DFT results

[DFT-LDA] CoAuNi₂Si₄ (space group Pm, no. 6): density of states within about 0.2 eV of the Fermi level = 0.295 states/eV per atom
[PET-OMat-S (machine-learned potential)] HfZrTiN₃ (space group P3m1, no. 156), ε_biax = -1.5% in the (0001) plane: volume = 11.0 Å³/atom
[DFT (PBEsol)] Ta₂W (space group Fmmm, no. 69): volume = 16.9 Å³/atom
[SCAN] Ga₂Al₂N₃As (space group Pm, no. 6): density of states within about 0.2 eV of the Fermi level = 0.014 states/eV per atom
[DFT (PBE)] Pt₂MnSe₃ (space group P3̄m1, no. 164) (remark: doubtful: it includes the strain energy of another functional's geometry): formation energy = -0.14 eV/atom
[DFT (PBEsol)] AgBiF₄ (space group Cmmm, no. 65): electron effective mass = 0.78 m_e
[DFT (PBE)] ordered Cd₀.₅Zn₀.₅Se₀.₅Te₀.₅ (space group Pm, no. 6), (001) biaxial strain, ε∥ = +2%, ε⊥ = 0 (remark: doubtful): energy relative to the unstrained cell = 6.275 meV/atom
[rev-vdW-DF2] TaSn3S7Se (space group P3m1): volume = 22.6 Å³/atom
[DFT (PBEsol)] ordered Sn₀.₄Si₀.₆ (space group Cm, no. 8), ε_biax = +1% in the (001) plane (remark: without LO-TO splitting): highest zone-center phonon = 460 cm-1
[EAM (force field)] FePt₂Ni₉ (space group P4/mmm, no. 123): volume = 11.3 Å³/atom
[r2SCAN meta-GGA] CsGeI2Br (space group P4/mmm): formation energy = -1.13 eV/atom
[PET-OMAD-S (machine-learned potential)] Pb3P2As4I4 (space group P3m1) (remark: doubtful: it includes the strain energy of another functional's geometry): formation energy = 0.18 eV/atom